DFT results

Cd2Ge (space group Fm-3m)
functional: HSE
lowest optical phonon at the zone centre (negative if imaginary): 98.76 cm⁻¹

AuPt (space group P-6m2)
functional: GGA-PBEsol
lowest optical phonon at the zone centre (negative if imaginary): 113.8 cm⁻¹

Ruddlesden-Popper Ba2SnO4 (space group I4/mmm)
functional: r²SCAN
lowest optical phonon at the zone centre (negative if imaginary): 90.64 cm⁻¹
mean lattice thermal conductivity at 300 K: 5.850 W/(m K)
lattice thermal conductivity across the c axis at 300 K: 6.487 W/(m K)
lattice thermal conductivity along the c axis at 300 K: 4.578 W/(m K)
mean lattice thermal conductivity at 300 K with a single isotope of each element: 5.881 W/(m K)

B19 WIr (space group Pmma), +1.5% biaxial (100) strain at constant perpendicular cell length
functional: PET-OMat-S (machine-learned potential)
lowest optical phonon at the zone centre (negative if imaginary): 79.36 cm⁻¹

KHBr2 (space group R-3m), -3.6% uniaxial strain along [1-100], other dimensions held
functional: r²SCAN
lowest optical phonon at the zone centre (negative if imaginary): 57.02 cm⁻¹

CaAl2S4 (space group R-3m)
functional: r2SCAN+D3(BJ)
lowest optical phonon at the zone centre (negative if imaginary): 58.66 cm⁻¹

Ti2Cr (space group Cmcm), -2.4% uniaxial strain along [010]
functional: PET-MAD-S 1.6 (machine-learned potential)
lowest optical phonon at the zone centre (negative if imaginary): 126.6 cm⁻¹

Ti3Zn (space group I4/mmm)
functional: r²SCAN
lowest optical phonon at the zone centre (negative if imaginary): 164.8 cm⁻¹
resistivity from phonons at 300 K (in the basal plane): 54.51 μΩ cm
resistivity from phonons at 300 K (along c): 61.11 μΩ cm
electron-phonon coupling constant λ: 0.419
electrons' mean free path at 300 K: 2.992 nm

NbRuNiAl (space group F-43m)
functional: PET-OMat-S (machine-learned potential)
lowest optical phonon at the zone centre (negative if imaginary): 133.8 cm⁻¹

NiGe2 (space group Pnnm)
functional: GGA-PBEsol
lowest optical phonon at the zone centre (negative if imaginary): 59.90 cm⁻¹
electron-phonon coupling constant λ: 0.389
electrons' mean free path at 300 K: 8.104 nm

Au2GeSTe2 (space group P3m1)
functional: PET-OMat-S (machine-learned potential)
lowest optical phonon at the zone centre (negative if imaginary): -115.6 cm⁻¹

Bi3SbS4Br4 (space group P1), +2.4% biaxial (100) strain at constant perpendicular cell length
functional: HSE06+D3(BJ)
lowest optical phonon at the zone centre (negative if imaginary): 35.44 cm⁻¹